## amorphous Si3N4, reaction Si-N + NH3 → Si-NH2 + H-N of one molecule with one Si-N bond, at one 1.8 Å bond picked for a low transition state, with the attacked Si bonded to 4 N, and the leaving N to 3 Si at angles of 114° and 115° to the bond
r2SCAN+rVV10 results
remark: this method missed its lab check on reaction energies; a learned potential made the glass; other bonds change too; the attacked bond doesn't fully break
Δ$_r$G at 25 °C and gas partial pressures of 1 bar each: 1.10 eV
Δ$_r$G at 400 °C and gas partial pressures of 1 bar each: 1.79 eV
Δ$_r$G at 900 °C and gas partial pressures of 1 bar each: 2.68 eV

## a-Ta$_2$O$_5$, reaction Ta-O + NH3 → Ta-NH2 + H-O of one molecule with one Ta-O bond, at one 2.02 Å bond picked as typical, with the attacked Ta bonded to 6 O, and the leaving O to 2 Ta at an angle of 167° to the bond
r2SCAN+rVV10 results
remark: this method missed its lab check on reaction energies; a learned potential made the glass; other bonds change too; the search is unsure in glasses with a metal; the attacked bond doesn't fully break
Δ$_r$G at 25 °C and gas partial pressures of 1 bar each: 1.32 eV
Δ$_r$G at 400 °C and gas partial pressures of 1 bar each: 1.97 eV
Δ$_r$G at 900 °C and gas partial pressures of 1 bar each: 2.78 eV

## amorphous Si$_{40}$C$_{44}$H$_{60}$ (SiC:H, [H] = 42 at.%), reaction Si-CH3 + HF → Si-F + CH4 of one molecule with one Si-CH3 bond, at one 1.88 Å bond picked as typical, with the attacked Si bonded to 4 C, and the leaving C to 3 H and 1 Si at angles of 106°, 108° and 120° to the bond
r2SCAN+rVV10 results
remark: this method missed its lab check on reaction energies; the glass is a bond-switching model
reaction Gibbs energy including by-product desorption to the gas phase at 25 °C and 1 bar of each gas: -1.70 eV
reaction Gibbs energy including by-product desorption to the gas phase at 400 °C and 1 bar of each gas: -1.68 eV
reaction Gibbs energy including by-product desorption to the gas phase at 900 °C and 1 bar of each gas: -1.63 eV

## a-Hf$_2$Si$_2$O$_5$N$_2$, reaction Si-N + NH3 → Si-NH2 + H-N of one molecule with one Si-N bond, at one 1.78 Å bond picked for a low transition state and for a low product, with the attacked Si bonded to 3 O and 1 N, and the leaving N to 3 Si at angles of 116° and 120° to the bond
r2SCAN+rVV10 results
remark: this method missed its lab check on reaction energies; a learned potential made the glass; other bonds change too; the search is unsure in glasses with a metal
Δ$_r$G at 25 °C and gas partial pressures of 1 bar each: -0.88 eV
Δ$_r$G at 400 °C and gas partial pressures of 1 bar each: -0.24 eV
Δ$_r$G at 900 °C and gas partial pressures of 1 bar each: 0.56 eV

## bridged organosilica glass (SiCOH) with 25% CH$_2$ and 75% O bridges (simulated as Si$_{32}$C$_{16}$O$_{48}$H$_{32}$), reaction Si-O + HCl → Si-Cl + H-O of one molecule with one Si-O bond, at one 1.63 Å bond picked for a low transition state, with the attacked Si bonded to 2 O and 2 C, and the leaving O to 2 Si at an angle of 134° to the bond
r2SCAN+rVV10 results
remark: this method missed its lab check on reaction energies; the glass is a bond-switching model; the attacked bond doesn't fully break
Δ$_r$G at 25 °C and gas partial pressures of 1 bar each: 1.19 eV
Δ$_r$G at 400 °C and gas partial pressures of 1 bar each: 1.76 eV
Δ$_r$G at 900 °C and gas partial pressures of 1 bar each: 2.49 eV

## a-SiCN:H (39 at.% H, Si$_{36}$N$_{22}$C$_{28}$H$_{54}$), reaction Si-C + HCl → Si-Cl + H-C of one molecule with one Si-C bond, at one 1.92 Å bond picked for a low transition state, with the attacked Si bonded to 2 N and 2 C, and the leaving C to 1 H and 3 Si at angles of 93°, 102° and 146° to the bond
r2SCAN+rVV10 results
remark: this method missed its lab check on reaction energies; the glass is a bond-switching model
Δ$_r$G at 25 °C and gas partial pressures of 1 bar each: -0.46 eV
Δ$_r$G at 400 °C and gas partial pressures of 1 bar each: 0.14 eV
Δ$_r$G at 900 °C and gas partial pressures of 1 bar each: 0.93 eV

## amorphous Si$_{28}$B$_{24}$N$_{54}$C$_8$H$_{10}$ cell representing SiBCN with 8 at.% H, reaction B-N + H2O → B-OH + H-N of one molecule with one B-N bond, at one 1.44 Å bond picked for a low product, with the attacked B bonded to 2 N and 1 C, and the leaving N to 1 H and 2 B at angles of 104° and 114° to the bond
r2SCAN+rVV10 results
remark: this method missed its lab check on reaction energies; the glass is a bond-switching model; this glass's gap and easiest reactions may be those of defects
Δ$_r$G at 25 °C and gas partial pressures of 1 bar each: -1.78 eV
Δ$_r$G at 400 °C and gas partial pressures of 1 bar each: -1.19 eV
Δ$_r$G at 900 °C and gas partial pressures of 1 bar each: -0.44 eV

## a-HfO$_2$, reaction Hf-O + CH3OH → Hf-OCH3 + H-O of one molecule with one Hf-O bond, at one 2.4 Å bond picked for a low transition state, with the attacked Hf bonded to 6 O, and the leaving O to 4 Hf at angles of 88°, 122° and 132° to the bond
r2SCAN+rVV10 results
remark: this method missed its lab check on reaction energies; a learned potential made the glass; other bonds change too; the search is unsure in glasses with a metal; the attacked bond doesn't fully break
Δ$_r$G at 25 °C and gas partial pressures of 1 bar each: 1.20 eV
Δ$_r$G at 400 °C and gas partial pressures of 1 bar each: 1.99 eV
Δ$_r$G at 900 °C and gas partial pressures of 1 bar each: 3.00 eV